Computed values

formula	symmetry	case	functional	remark	result
TiN(111)/o-Hf0.5Zr0.5O2/TiN(111) heterostructure with extra O at an areal density of 5.6 nm⁻²	-	Ti atom (bonded to 1 H at 1.74 Å and 5 N at 2.14 to 2.20 Å; bonded to the added H; 2.3 Å into the electrode from the electrode's outer plane that the polarization points towards) at interstitial H (2.6 Å into the electrode from the electrode's outer plane that the polarization points towards) in a stack	LAK ΔSCF on r2SCAN geometries	atoms' shifts narrowly missed their lab check; one small model of the interface; the oxide has a head-to-head domain wall	binding energy of the titanium 2p3/2 core level from the Fermi energy, calibrated using one experimental line 454.91 eV; Ti 2p binding energy shift with respect to the average peak position within the electrode without the defect -0.11 eV
an isolated pair of neutral Na and Sr atoms	-	lowest electronic state found, the interaction energy over the bare nuclei's repulsion	scalar-relativistic r2SCAN	not checked against measurements	screening function φ(1.1 Å) 0.0107; screening function φ(1.2 Å) 0.00835; screening function φ(1.3 Å) 0.00646; screening function φ(1.4 Å) 0.00498; screening function φ(1.5 Å) 0.00382; screening function φ(1.6 Å) 0.00295
cubic iridium	Fm-3m	uniaxial tension along [100] superimposed on a constant hydrostatic pressure of 4 GPa, other stress components relaxed, stress and strain relative to the hydrostatic state	r²SCAN	-	[010] lateral strain at a longitudinal tensile strain of 1% -0.3 %; [010] lateral strain at a longitudinal tensile strain of 2.5% -0.7 %; [010] lateral strain at a longitudinal tensile strain of 5% -1.3 %; [010] lateral strain at a longitudinal tensile strain of 7.5% -1.8 %; [010] lateral strain at a longitudinal tensile strain of 10% -2.3 %
elementary step CH2C(CH)CH2O* + O* → CH2C(C)CH2O* + OH* on Ru(10-15)	-	-	harmonic transition-state theory on RPBE//rev-vdW-DF2	-	log10 of the site-normalized forward rate constant in s⁻¹ at unit coverages, 200 °C 0.4; log10 of the site-normalized forward rate constant in s⁻¹ at unit coverages, 300 °C 2.6; log10 of the site-normalized forward rate constant in s⁻¹ at unit coverages, 400 °C 4.2; log₁₀(k_−1/s⁻¹), reverse step, per site with θ = 1 for each reacting adsorbate, T = 300 °C -2.3
monoclinic HZO	Pc	La substitutional on Zr (La_Zr), polar orthorhombic phase, Hf and Zr in alternate (001) planes, charge +1, spin 1, about C1 symmetry, nucleus: O with 1 O at 2.08 Å, 2 Hf at 2.20 to 2.31 Å and 2 Zr at 2.22 to 2.27 Å, 6.4 Å from the atom with the most spin	HSE06	a lower, rearranged state exists; the defect's images may have set the spin's place	net p-electron spin within the atom's projector augmented-wave sphere 0.337 electrons
HfO2/nitrided-SiO2 gate stack on Si(001)	-	mean line of the regular Si atoms inside the Si in a stack	HSE06 ΔSCF	one small model of the interface	silicon 2p photoelectron binding energy E_b below the Si valence-band top, calibrated to one experimental reference line 99.12 eV
the gas-phase reaction AlH2(EtCp) → AlH2(CH3) + cyclo[C(CH2)CHCHCHCH]	-	-	PBE0-D3(BJ)	the same calculation in ωB97M-V missed its lab check on main-group barriers; a bond opens before this saddle, over an unknown barrier	Eyring activation enthalpy at 298 K (single step) 200.1 kJ/mol; activation entropy ΔS‡ at 298 K, 1 bar, one step -9 J/(mol K)
clean NiSi(010) with adsorbed HCOOH, face indexed in Pnma with b the shortest axis	-	molecularly adsorbed at 0.89 per nm²	r2SCAN+rVV10	not checked against measurements; the thin slab distorts; the surface is metastable, as it has a lower form	ΔE_ads (negative means binding) -1.95 eV